With r2SCAN on r2SCAN+rVV10 geometries, we obtain for a surface W atom (bonded to 10 W; level with the surface's top heavy atom; one of 16 alike) of bare (110)-oriented tungsten surface a Bader atomic charge q(W) in the electronic ground state of -0.06 e and a net Bader charge of the core-ionized tungsten atom, core-hole charge included of -0.63 e.